Calculations on an ordered monolayer of the sulfonic acid C18H38O3S (R-SO3H → RSO3* + ½ H2, R = octadecyl) on pristine Al(111) (coverage 4.84 molecules nm⁻², 1 per surface cell) with BEEF-vdW on rev-vdW-DF2 geometries (remark: not checked against measurements) yield a Φ_bare of 4.32 eV.

Calculations on an ordered monolayer of the phosphonic acid C12H27O3P (R-PO(OH)2 → RPO3* + H2, R = dodecyl) on pristine Ir(111) (coverage 3.93 molecules nm⁻², 1 per surface cell) with r2SCAN+rVV10 on rev-vdW-DF2 geometries (remark: not checked against measurements) yield a Φ_bare of 5.63 eV.

With BEEF-vdW on rev-vdW-DF2 geometries, we obtain for an ordered monolayer of the sulfonic acid C12H26O3S (R-SO3H → RSO3* + H*, R = dodecyl, H* on a surface anion) on clean (110) facet of RuO2 (coverage 3.4 molecules nm⁻², 2 per surface cell) (remark: not checked against measurements; r2SCAN+rVV10's magnetism here may be an artefact) a Φ_bare of 5.79 eV.